DFT results

Q: What does r2SCAN meta-GGA give for La2FeIr4Si3 (P-4m2, #115) (remark: not the ground state)?
A: The K_0 is 172 GPa.

Task: estimate the DFT (PBEsol) result for Ag7Ga3 (C2/m, #12).
Answer: K_0 106 GPa

Q: What does MACE-MPA-0 (machine-learned potential) give for CoPd2NiSi4 (Pm, #6)?
A: The K_0 is 166 GPa.

Task: estimate the DFT (PBEsol) result for ScIrCo2 (P4/mmm, #123).
Answer: K_0 214 GPa

Q: What does MACE-MPA-0 (machine-learned potential) give for LaRhGa (P-62m, #189)?
A: The K_0 is 83 GPa.

Q: What does SevenNet-l3i5 (machine-learned potential) give for MnSnSb2O8 (Cmmm, #65) (remark: not the ground state)?
A: The K_0 is 158 GPa.

Task: estimate the PET-OMat-S (machine-learned potential) result for Fe2ZrGe2 (I4/mmm, #139).
Answer: K_0 154 GPa

Task: estimate the PET-OMAD-S (machine-learned potential) result for AuZn3 (Pmm2).
Answer: K_0 111 GPa

Q: What does HSE06 hybrid DFT give for Sr4Rh2Au2CN (I4/mmm)?
A: The K_0 is 68 GPa.

Q: What does PET-MAD-S 1.6 (machine-learned potential) give for Li2Ba2SbBi (P-6m2, #187)?
A: The K_0 is 28 GPa.

Q: What does DFT (PBEsol) give for Li3VO4 (I4/mmm) (on the lattice of Li3NbO4)?
A: The K_0 is 70 GPa.

Task: estimate the PET-OMat-S+D3(BJ) (machine-learned potential) result for Cd5ZnSTe5 (P3m1, #156).
Answer: K_0 43 GPa

Q: What does SevenNet-l3i5 (machine-learned potential) give for MnFe6Co (P4/mmm, #123)?
A: The K_0 is 126 GPa.

Q: What does r2SCAN meta-GGA give for enargite-type Cu3PSe4?
A: The K_0 is 72 GPa.

Q: What does PET-OMat-S (machine-learned potential) give for Fe3Zn (R-3m)?
A: The K_0 is 141 GPa.

Task: estimate the PET-OMat-S (machine-learned potential) result for Cr4Zn2CAs (P-3m1, #164).
Answer: K_0 178 GPa